Computed values

Crystal; Symmetry; System; Method; Remark; Result
CsInCl2; Cmcm; +1.5% shear strain between [100] and [001]; PBE; -; "mean nearest-neighbour (NN) spacing 3.171 Å; shortest Cl–neighbor distance in the first coordination shell 3.008 Å; d_max from Cl to its first coordination shell 3.565 Å"
Ga4Se3S; Cm; -; rev-vdW-DF2; -; mean atomic volume 24.1 Å3/atom
ordered Sn0.25Ge0.25Si0.5O2; Pm; -; PBEsol; without LO-TO splitting; highest phonon wavenumber at q = 0 (without LO–TO splitting) 875 1/cm
Zn5CdO6; Pmm2; (001) in-plane biaxial strain of +0.8%; PBEsol; -; CBM effective mass 0.09 m0
TiNbRu2; P4/mmm; -; PBE; -; "crystallographic density Dx 9.345 g/cm3; mean nearest-neighbour (NN) spacing 2.681 Å; unit cell dimension a 3.090 Å; c-axis length 6.381 Å; mean Ti-site bond distance (CN = 8) 2.656 Å"
ordered InSe0.5S0.5; P-6m2; -; r2SCAN+rVV10; -; CBM effective mass 0.14 m0
GaAlN2; P3m1; +1% biaxial strain in the (0001) plane; PET-OMat-S (machine-learned potential); -; "E_strained − E_unstrained 2.926 meV/atom; avg. in-plane stress (+ = tension) 4.106 GPa"
half-Heusler BiNiY; -; -; PBE; -; "G_VRH 48.25 GPa; E_VRH 120.5 GPa; single-crystal elastic constant C11 159.9 GPa; single-crystal elastic constant C12 39.96 GPa; single-crystal elastic constant C44 41.70 GPa"
ordered Sn0.25Ge0.5Si0.25; Cm; +1.5% uniaxial strain parallel to [100]; GFN1-xTB (tight binding); -; mean atomic volume 25.7 Å3/atom
ZnPbSeTe; R3m; -; vdW-DF; doubtful: the cell is unstable against strain in DFT; "single-crystal elastic constant C11 31.20 GPa; single-crystal elastic constant C12 42.54 GPa; single-crystal elastic constant C13 6.79 GPa; single-crystal elastic constant C33 20.95 GPa; single-crystal elastic constant C44 -11.55 GPa"
K2MgCrF6; I4/mmm; -; PBE0; -; highest spin moment of any atom 3.756 μ_B
MoTaN2; P-3m1; -; r2SCAN; -; "average DOS within approximately ±0.2 eV of the Fermi level 0.389 states/eV per atom; average electron speed at the Fermi level 6.253 10⁵ m/s"
ordered GeSe0.5Te0.5; R-3m; -; HSE06@PBE; -; calculated bandgap 0.44 eV
Mg2CaAs2; P-3m1; (0001) in-plane biaxial strain of +0.8%; PET-OMat-S+D3(BJ) (machine-learned potential); -; lowest optical-branch frequency at the BZ center (negative for an imaginary mode) 111.5 1/cm
W2MoSi6; C222; +1% biaxial strain in the (001) plane, other dimensions held; PBE; -; "mean nearest-neighbour (NN) spacing 2.581 Å; shortest Si–neighbor distance in the first coordination shell 2.574 Å; d_max from Si to its first coordination shell 2.725 Å"
HfKCsF6; P3m1; (0001) in-plane biaxial strain of -2.4%; PBEsol; -; calculated minimum direct band gap 7.368 eV
ordered In0.5GaAl0.5O3; Cm; (010) in-plane biaxial strain of -1.5%; HSE06@PBE; -; calculated bandgap 3.75 eV
Ga2InN3; I-4m2; (001) in-plane biaxial strain of +1%; PBEsol; -; lowest optical-branch frequency at the BZ center (negative for an imaginary mode) 123.9 1/cm
Li6SiMoO8; Pm; -; PBE; -; ΔEf -2.33 eV/atom
SiC3O8; C2; -; SevenNet-l3i5 (machine-learned potential); without LO-TO splitting; highest phonon wavenumber at q = 0 (without LO–TO splitting) 1232 1/cm
SnTh2; I4/mcm; -; PET-MAD-S 1.6 (machine-learned potential); -; "G_VRH 25.85 GPa; E_VRH 68.33 GPa; single-crystal elastic constant C11 98.90 GPa; single-crystal elastic constant C12 48.99 GPa; single-crystal elastic constant C13 50.70 GPa; single-crystal elastic constant C33 78.71 GPa"
GaIn2ScO6; R3; (0001) in-plane biaxial strain of -1%; r2SCAN; -; calculated bandgap 2.83 eV
TiAgTl2F6; Fm-3m; -; PBEsol; doubtful: the cells may be in different spin or electronic states, so their differences needn't come from the stated change; mean atomic volume 16.8 Å3/atom
ordered Si0.25Ge0.75O2; Immm; +3% (001) biaxial strain, out-of-plane dimension fixed; PBEsol; -; "E_strained − E_unstrained 32.66 meV/atom; avg. in-plane stress (+ = tension) 18.51 GPa"